Within GGA-PBE, K2AgMnCl6 (P21/c) is found to have a magnetic moment of 0.40 μB/atom.
Sc3Zr5Co4Si8 (Pm) was studied in r²SCAN (remark: the magnetic order is undecided), where its magnetic moment equals 0.13 μB/atom.
HgSrO$_2$ (P6$_3$/mmc) was studied in r²SCAN, where its magnetic moment equals 0.00 μB/atom.
Within GGA-PBE, GaRhLi$_2$ (F-43m) is found to have a magnetic moment of 0.00 μB/atom.
Al$_2$LaGe$_2$ (R-3m) was studied in GGA-PBE, where its magnetic moment equals 0.00 μB/atom.
CoSc$_3$ (Cmcm) was studied in GGA-PBEsol, where its magnetic moment equals 0.00 μB/atom.
Within r²SCAN, YbCdSi (P63/mmc) is found to have a magnetic moment of 0.00 μB/atom.
CuCsO$_2$ (I4$_1$/amd) was studied in GGA-PBE, where its magnetic moment equals 0.00 μB/atom.
CsRuP$_2$O$_8$ (P-3c1) was studied in r²SCAN, where its magnetic moment equals 0.00 μB/atom.
Within r2SCAN+U, NiMgK$_2$F$_6$ (P4/mmm) is found to have a magnetic moment of 0.00 μB/atom.
CuRhMn$_2$ (I4/mmm) was studied in r²SCAN, where its magnetic moment equals 0.00 μB/atom.
Within r2SCAN+U, Co$_3$SrI$_8$ (P-3m1) is found to have a magnetic moment of 0.00 μB/atom.